A Sn dopant on an Al site (Sn<sub>Al</sub>) (4-fold site) in ScAl<sub>3</sub>C<sub>3</sub> in P6<sub>3</sub>/mmc, hexagonal (substitution level 1/24) was studied in GGA-PBE, where its theoretical widest gap near the Fermi level equals 0.377 eV and its theoretical gap between filled and empty levels equals 0.000 eV.